DFT results

Within rev-vdW-DF2, the reaction PhEt* + O* → cyclo[C(CHCH3)CHCHCHCHCH]* + OH* on Ru(10-11) (PhEt: ethylbenzene) is found to have a breaking C-H bond distance at the TS of 1.48 angstrom, a H–O distance in the transition state, forming bond of 1.28 angstrom, a magnitude of the imaginary frequency at the transition state in the rigid-slab approximation of 1455 cm-1, a transition-state net Bader charge of the adsorbate of -1.17 e and a ZPVE correction to the forward barrier height of -0.15 eV.
Within HSE06 on r2SCAN geometries, an O atom (bonded to 2 In and 2 Ga; to 1 In, 2 Ga and 1 Zn without the defect; 2.46 Å from the defect) at interstitial H (charge -1; as H on metal; nearest metals Zn at 1.7 Å, Ga at 1.8 Å, Ga at 3.0 Å, Zn at 3.3 Å and Ga at 3.3 Å) in amorphous phase of InGaZnO4 (3 K/ps quench) (remark: such values missed their lab check; a learned potential made the glass; usually not the lowest form at this charge; includes a lasting rearrangement of the glass; the sign means little, as η is near 1) is found to have a ¹⁷O C_Q of 3.77 MHz.
A C atom (in a molecule with no bond to the surface; bonded to 3 H and N; one of 10 alike) of intact adsorbed Ta(NMe2)5 on OH-terminated amorphous SiO2 (4.1 OH nm⁻²) (coverage = 0.69/nm2) was studied in r2SCAN ΔSCF on r2SCAN+rVV10 geometries (remark: not checked against measurements; one small patch, and a learned potential made the glass; the surface is metastable, as it has a lower form; at best metastable, as a reacted form is lower), where its core-level C 1s binding-energy shift (relative to C bonded to 3 H and N in gaseous Ta(NMe2)5) equals -0.05 eV, its initial-state part of the C 1s shift (relative to C bonded to 3 H and N in gaseous Ta(NMe2)5) equals 0.54 eV and its final-state (screening) part of the C 1s shift (relative to C bonded to 3 H and N in gaseous Ta(NMe2)5) equals -0.59 eV.
Within r2SCAN+rVV10//rev-vdW-DF2, CH3* on Br-precovered Mo(110), 6.2 Br nm⁻² (slab area 1.12 × 10⁻¹⁴ cm² per cell) (remark: the same calculation in rev-vdW-DF2 missed its lab check on clean surfaces) is found to have an E_ads (negative if bound) of -2.21 eV and an adsorption energy relative to that on the clean surface (positive = destabilized) of 0.44 eV.